Computed values

compound	symmetry	case	functional	remark	theoretical electronic band gap [eV]	expt.
SnAl2Se	I-42d	under biaxial strain of +3% in the (110) plane	TM	-	0.9	-
PtRb2	Fm-3m	using the K2Pt cell parameters	PBE0	-	3.0	-
CaY2SnO	P4/mmm	-	rSCAN	-	0.0	-
Ga4Bi2AsSb	P3m1	-	hybrid DFT (HSE06)	-	0.0	-
Hf2PbC	P63/mmc	+1.5% biaxial strain in the (0001) plane, other dimensions held	hybrid DFT (HSE06)	-	0.0	-
Cu4InEr	F-43m	using the ErAuCu4 cell parameters	hybrid DFT (HSE06)	-	0.0	-
AgCu2AsSe4	I-42m	on the lattice of AgCu2AsS4	DFT (r2SCAN)	doubtful: the gap is so narrow that the bands may be crossed or inverted	0.1	-
GaTi2N	R-3m	applied [1-100]–[0001] shear of +2.25%	hybrid DFT (HSE06)	-	0.0	-
strontium hafnate	R-3	-	TPSSh	-	5.7	SrHfO3 (cubic perovskite, Pm-3m): band gap = 6.1 eV
3R-tungsten disulphide	R3m	applied [1-100]–[11-20] shear of +3%	DD-r2SCANH	-	1.6	unstrained WS2 (3R, R3m): optical gap = 2.07 eV
AlPS4	I-4	-1% biaxial strain in the (001) plane	r2SCAN+D4	-	2.7	-
RaAsH	R3m	-	hybrid DFT (HSE06)	-	1.6	-